DFT results

Q: What does HSE06 give for rhombohedral CaTiMoP₃O₁₂ [#161]?
A: The largest sphere-integrated Mo moment magnitude is 1.64 μB.